A complex of Ca substituting for Y and an O vacancy in cubic yttrium sesquioxide in Ia-3 (charge 0, spin 1/2, on the Y site with 6 O at a mean 2.28 Å, about C1 symmetry, nucleus: Y with 5 O at 2.17 to 2.31 Å, 3.71 Å from the atom with the most spin) was studied in r²SCAN on HSE06 geometries (remark: the isotropic part lacks core polarization), where its ⁸⁹Y Fermi contact coupling a_iso equals -26.6 MHz and its A_dip(⁸⁹Y) (A∥ = A_iso + 2A_dip) equals -4.69 MHz.